Calculated properties

Formula & Case & Theory & Remark & Result \\
\hline
Al- and V-codoped o-HfO$_2$ (Pca2₁), Al at 6.25% and V at 6.25% of the cation sublattice & mechanically free, single Hf$_{28}$Al$_2$V$_2$O$_{64}$ SQS, monodomain, long axis as 1, polarization as 3, sign of P taken from the fluorite reference & r2SCAN+rVV10 & not checked against measurements & piezoelectric tensor element e33 -1.79 C/m2; piezoelectric tensor element e31 -2.68 C/m2; piezoelectric tensor element e32 -1.55 C/m2; piezoelectric tensor element e15 -0.55 C/m2; piezoelectric tensor element e24 0.78 C/m2 \\
wurtzite AlN with Mg on 8.33% of the cation sites and Hf on 8.33% of the cation sites & (0001) film at -3% biaxial strain, one quasi-random Al40Mg4Hf4N48 cell, single domain & r2SCAN+rVV10 & not checked against measurements & piezoelectric tensor element e33 1.29 C/m2; piezoelectric tensor element e31 -0.81 C/m2; piezoelectric tensor element e15 -0.55 C/m2; effective e$_{31}$ of a clamped film -1.21 C/m2 \\
wz-GaN with a cation-site Lu concentration of 8.33% & (0001) layer biaxially strained by -2%, one quasi-random Ga$_{44}$Lu$_4$N$_{48}$ structure, one polar domain & DFT (r2SCAN) & not checked against measurements & piezoelectric tensor element e33 0.61 C/m2; piezoelectric tensor element e31 -0.59 C/m2; piezoelectric tensor element e15 -0.39 C/m2; effective e$_{31}$ of a clamped film -0.78 C/m2 \\
wurtzite Al0.75Sc0.25N with Si on 6.25% of the cation sites and compensating vacancies on 2.08% of the cation sites & (0001) film at -2% biaxial strain, one quasi-random Al32Sc12Si3N48 cell, single domain & r2SCAN+rVV10 & not checked against measurements & piezoelectric tensor element e33 1.69 C/m2; piezoelectric tensor element e31 -0.68 C/m2; piezoelectric tensor element e15 -0.44 C/m2; effective e$_{31}$ of a clamped film -1.40 C/m2 \\